Calculated properties

According to r2SCAN, harmonic, OsSbS [P21/c, No. 14] (element: Sb) has a r2SCAN rms vibrational amplitude of Sb per Cartesian direction at 298 K of 0.057 Å.